Simulation summary

| formula | symmetry | case | theory | remark | result |
|---|---|---|---|---|---|
| cubic BAs | F-43m | Cr on B's site, net spin 3 μB at charge 0 and 4 μB at charge -1 | HISS | - | configuration coordinate displacement ΔQ for the 0/-1 transition 2.36 amu^½ Å; maximum ionic displacement between the 0 and -1 charge states 0.17 Å |
| diamond-cubic Ge | Fd$\bar{3}$m | substitutional S neighboring substitutional Al, total magnetic moment 0 μB for q = +1 and 1 μB for q = 0 | DD-r2SCAN | depends on the cell's size | configuration coordinate displacement ΔQ for the +1/0 transition 1.28 amu^½ Å; maximum ionic displacement between the +1 and 0 charge states 0.06 Å |
| sapphire (Al$_2$O$_3$) | - | vacancy on the O sublattice neighboring a F-on-O substitution, total magnetic moment 1 μB for q = +2 and 0 μB for q = +1 | r2SCAN | the pair isn't bound at some charges | configuration coordinate displacement ΔQ for the +2/+1 transition 1.92 amu^½ Å; maximum ionic displacement between the +2 and +1 charge states 0.22 Å |
| InGaZnO4 | P2/m | vacancy of In next to interstitial H, with its cations ordered, on the In site with 6 O neighbours at a mean 2.19 Å, net spin 2 μB at charge +2 and 1 μB at charge +1 | HSE06 | the same atoms are lower as another defect | configuration coordinate displacement ΔQ for the +2/+1 transition 8.93 amu^½ Å; maximum ionic displacement between the +2 and +1 charge states 1.46 Å |
| wurtzite GaN | P63mc | Cd on Ga's site next to a vacancy of Ga, net spin 2 μB at charge +2 and 1 μB at charge +1 | r2SCAN | the same atoms are lower as another defect; one charge would lose its carrier to a band | configuration coordinate displacement ΔQ for the +2/+1 transition 1.83 amu^½ Å; maximum ionic displacement between the +2 and +1 charge states 0.20 Å |
| interstitial O defect in the near-interface region of a SiO$_2$/4H-SiC(11$\bar{2}$0) stack | - | 1.7 Å into the 4H-SiC from interface 2, bonded to 3 Si at charge +2, bonded to 1 C + 1 Si at charge -2 | HSE06 | one site in one model; includes a wider rearrangement of the stack; this method missed its lab check; includes rebonding | configuration coordinate displacement ΔQ for the 0/-2 transition 7.5 amu^½ Å |
| monoclinic HfO2 | P21/c | Lu on Hf's site next to a vacancy of O, on the O site with 3 Hf neighbours at a mean 2.08 Å, net spin 1 μB at charge 0 and 0 μB at charge -1 | r2SCAN | - | configuration coordinate displacement ΔQ for the 0/-1 transition 2.92 amu^½ Å; maximum ionic displacement between the 0 and -1 charge states 0.13 Å |
| cubic Sc2O3 | Ia-3 | N on O's site, net spin 0 μB at charge +1 and 1 μB at charge 0 | HSE06 | - | configuration coordinate displacement ΔQ for the +1/0 transition 4.30 amu^½ Å; maximum ionic displacement between the +1 and 0 charge states 0.72 Å |
| O interstitial near the amorphous HfO$_2$/amorphous SiO$_2$ interface | - | defect bonded to 1 Hf and 1 Si at q = 0 and to 2 Hf and 1 Si at q = -2, located in amorphous HfO$_2$ 2.1 Å from interface 2 | HSE06 | one site in one model; the defect moves or rebonds away from this site; its depth differs with its charge; this method missed its lab check; includes rebonding | configuration coordinate displacement ΔQ for the 0/-2 transition 21.4 amu^½ Å |
| cubic Y$_2$O$_3$ | - | vanadium-on-Y substitution, at the Y site with 6 O neighbors (average distance 2.28 Å), spin moment 0 μB in the +2 charge state and 1 μB in the +1 charge state | HISS | - | configuration coordinate displacement ΔQ for the +2/+1 transition 3.34 amu^½ Å; maximum ionic displacement between the +2 and +1 charge states 0.24 Å |
| oxygen vacancy close to the interface between amorphous SiO$_2$ and (010) β-Ga$_2$O$_3$ | - | 0.8 Å into the β-Ga2O3 from interface 1, at a site bonded to 2 Ga + 1 Si | HSE06 | one site in one model; includes a wider rearrangement of the stack; this method missed its lab check; includes rebonding | configuration coordinate displacement ΔQ for the +2/0 transition 18.4 amu^½ Å |
| alpha-quartz SiO2 | P3221 | C on O's site next to interstitial Li, net spin 0 μB at charge +3 and 1 μB at charge +2 | DD-r2SCAN | the same atoms are lower as another defect; one charge is never the lowest (negative U); the pair isn't bound at some charges; an unsure charge correction | configuration coordinate displacement ΔQ for the +3/+2 transition 1.59 amu^½ Å; maximum ionic displacement between the +3 and +2 charge states 0.14 Å |
| zinc-blende ZnS | F-43m | Ti on Zn's site, net spin 0 μB at charge +2 and 1 μB at charge +1 | DD-r2SCAN | - | configuration coordinate displacement ΔQ for the +2/+1 transition 2.00 amu^½ Å; maximum ionic displacement between the +2 and +1 charge states 0.09 Å |
| interstitial O near the interface of amorphous Al2O3 on amorphous In3GaZn2O8 | - | 2.9 Å into the amorphous Al2O3 from interface 2, bonded to 2 Al + 1 In at charge +2, bonded to 2 Al + 1 Zn at charge -2 | HSE06 | one site in one model; a metastable level; the defect moves or rebonds away from this site; its depth differs with its charge; this method missed its lab check; includes rebonding | configuration coordinate displacement ΔQ for the 0/-1 transition 12.8 amu^½ Å |
| rutile GeO$_2$ | - | Au-on-Ge substitution, total magnetic moment 1 μB for q = 0 and 2 μB for q = -1 | DD-r2SCAN | - | configuration coordinate displacement ΔQ for the 0/-1 transition 1.28 amu^½ Å; maximum ionic displacement between the 0 and -1 charge states 0.11 Å |
| interstitial H near the interface of Si$_3$N$_4$ on the polar faces of GaN | - | z = 4.9 Å into the GaN from interface 2, GaN N face (000$\bar{1}$) against Si$_3$N$_4$, coordination 1 N (q = +1) and 3 Ga (q = -1) | HSE06 | one site in one model; one charge is only metastable; this method missed its lab check; includes rebonding | configuration coordinate displacement ΔQ for the +1/0 transition 7.4 amu^½ Å |
| diamond (C) | - | interstitial H atom neighboring substitutional Al, total magnetic moment 0 μB for q = 0 and 1 μB for q = -1 | DD-r2SCAN | the pair isn't bound at some charges | configuration coordinate displacement ΔQ for the 0/-1 transition 2.71 amu^½ Å; maximum ionic displacement between the 0 and -1 charge states 1.09 Å |
| wurtzite AlN | - | P-on-Al substitution, total magnetic moment 0 μB for q = +2 and 1 μB for q = +1 | HSE06 | one charge is never the lowest (negative U) | configuration coordinate displacement ΔQ for the +2/+1 transition 1.93 amu^½ Å; maximum ionic displacement between the +2 and +1 charge states 0.24 Å |
| near-interface V_As in a pseudomorphic Al$_{0.25}$Ga$_{0.75}$As/GaAs(001) heterostructure | - | depth 3.5 Å in GaAs from interface 1, 4 Ga nearest neighbours | HSE06 | one site in one model; one charge is only metastable; this method missed its lab check | configuration coordinate displacement ΔQ for the +3/+1 transition 14.6 amu^½ Å |
| 4H-SiC | P63mc | vanadium (V, which isn't a vacancy) on Si's site next to a vacancy of C, on the hexagonal site of C and the quasi-cubic site of Si, net spin 0 μB at charge -1 and 1 μB at charge -2, in a metastable form at charge -1 | HSE06 | may be a broken-symmetry spin state; a lower electronic state was found | configuration coordinate displacement ΔQ for the -1/-2 transition 1.16 amu^½ Å; maximum ionic displacement between the -1 and -2 charge states 0.12 Å |
| HfZrO$_4$ | Pc | vacancy on the O sublattice neighboring a Ga-on-Hf substitution, O site, CN = 2 Hf + 1 Zr, ⟨d⟩ = 2.11 Å, M = 0 μB (q = +1) and 1 μB (q = 0), metastable geometry for q = +1 | DD-r2SCAN | one charge is never the lowest (negative U) | configuration coordinate displacement ΔQ for the +1/0 transition 3.75 amu^½ Å; maximum ionic displacement between the +1 and 0 charge states 0.30 Å |
| monoclinic ZrO2 | P21/c | C on O's site, on the O site with 3 Zr neighbours at a mean 2.09 Å, net spin 2 μB at charge +2 and 1 μB at charge +1, in a metastable form at charge +2 | HSE06 | one charge is never the lowest (negative U) | configuration coordinate displacement ΔQ for the +2/+1 transition 2.15 amu^½ Å; maximum ionic displacement between the +2 and +1 charge states 0.13 Å |
| V_O defect in the interface region of a-La$_2$O$_3$ on a-SiO$_2$ | - | 4.6 Å deep in the a-SiO$_2$ layer measured from interface 2, bonded to 2 Si | HSE06 | one site in one model; one charge is only metastable; the defect moves or rebonds away from this site; includes a wider rearrangement of the stack; not converged with the cell's size; an unsure charge correction; this method missed its lab check; includes rebonding | configuration coordinate displacement ΔQ for the +2/+1 transition 37.3 amu^½ Å |
| monoclinic Ga$_2$O$_3$ | - | interstitial H atom neighboring a Ti-on-Ga substitution, on Ga bonded to 6 O at 2.00 Å on average, magnetization 0 μB per cell at charge +2 and 1 μB per cell at charge +1, not the lowest-energy form at charge +1 | DD-r2SCAN | the pair isn't bound at some charges | configuration coordinate displacement ΔQ for the +2/+1 transition 1.57 amu^½ Å; maximum ionic displacement between the +2 and +1 charge states 0.13 Å |